Calculated properties

Task: estimate the HSE06 result for neutral Ru on the Ir site (site 2 of 2) in Ir<sub>3</sub>RuSc<sub>4</sub> (I4/mmm) (periodic cell with 32 atoms).
Answer: density of states within about 0.4 eV of the Fermi level 0.290 states/eV per atom

Q: What does PBEsol give for GaMg<sub>6</sub>Zn (C2/m)?
A: The density of states within about 0.4 eV of the Fermi level is 0.391 states/eV per atom.

Q: What does LDA give for As<sub>2</sub>BaHf (C2/m)?
A: The density of states within about 0.4 eV of the Fermi level is 0.217 states/eV per atom.

Q: What does r2SCAN-L give for ordered YGa<sub>0.75</sub>Al<sub>0.25</sub> (Pmm2)?
A: The density of states within about 0.4 eV of the Fermi level is 0.763 states/eV per atom.

Task: estimate the r2SCAN result for substitutional Ag on the Pd site (next to 12 Cu) in Cu<sub>7</sub>Pd<sub>3</sub> (P-1) (substituted fraction x = 1/9).
Answer: density of states within about 0.4 eV of the Fermi level 0.314 states/eV per atom

Q: What does HSE06 give for In substituting for Sn in Y5Ga2Sn (Fmmm) (1 in 4)?
A: The density of states within about 0.4 eV of the Fermi level is 0.692 states/eV per atom.

Task: estimate the HSE06 result for substitutional Se on the S site (site 2 of 3) in S<sub>5</sub>SiY<sub>6</sub> (C2/m) (doped with 5% selenium).
Answer: density of states within about 0.4 eV of the Fermi level 0.329 states/eV per atom

Q: What does r2SCAN+SOC give for substitutional vanadium on the W site (site 2 of 2) in C<sub>5</sub>Ta<sub>2</sub>W<sub>3</sub> (Cm) (substituted fraction x = 1/9)?
A: The density of states within about 0.4 eV of the Fermi level is 0.531 states/eV per atom.

Q: What does rSCAN give for a neutral Sn vacancy defect (site 2 of 8) in CSi<sub>7</sub>Sn<sub>8</sub> (P1) (periodic cell with 32 atoms)?
A: The density of states within about 0.4 eV of the Fermi level is 0.230 states/eV per atom.

Q: What does HSE06 give for a neutral O vacancy in Sc4CNO2 (I4/mmm) (40-atom cell)?
A: The density of states within about 0.4 eV of the Fermi level is 0.173 states/eV per atom.

Q: What does optPBE-vdW give for a neutral S vacancy (next to 2 Cu and 1 S) in AgCuS6 (P-1) (32-atom cell)?
A: The density of states within about 0.4 eV of the Fermi level is 0.325 states/eV per atom.

Q: What does PBEsol give for MgAu5Al (P4/mmm)?
A: The density of states within about 0.4 eV of the Fermi level is 0.287 states/eV per atom.